DFT results

Crystal  Symmetry  System  Functional  E_f [eV]
Zr2AuC  P2_1/m, No. 11  neutral Au-site vacancy, 32-atom cell, chemical potentials of the pure elements  DFT (PBEsol)  2.18